formula & case & method & remark & result \\
\hline
InGaZnO₄ in the amorphous phase & Ga atom (bonded to 5 O; to 4 O without the defect; 2.42 Å from the defect) at interstitial H (charge -1; as a hydroxyl; nearest metals Ga at 2.2 Å, Zn at 2.4 Å, Ga at 2.4 Å, In at 2.9 Å and Ga at 3.0 Å) & HSE06 on r2SCAN geometries & such values missed their lab check; a learned potential made the glass; metals trap two of the electrons, and in HSE06 such forms are almost never as stable as charge +1; includes a lasting rearrangement of the glass & nuclear quadrupole coupling constant C_Q of ⁷¹Ga -8.9 MHz \\
(101) surface of α-cristobalite SiO₂ with 4.9 Q³ silanols/nm² & band of the bend of OH bonded to Hf and Si (the lower in wavenumber of 2 such; one mode per cell) at the reacting site before the step Hf-O-H* + HfCl4 → Hf-O-HfCl3* + HCl (earlier: HfCl4 binds at O-H and loses Cl as HCl, then H2O replaces the grafted group's Cl with OH, releasing HCl (three times)), supercell cross-section 1.6 nm² & DFT (PBEsol) & not checked against measurements; less sure, as it couples to atoms that were held & IR intensity per cell with the field normal to the surface 21 km/mol \\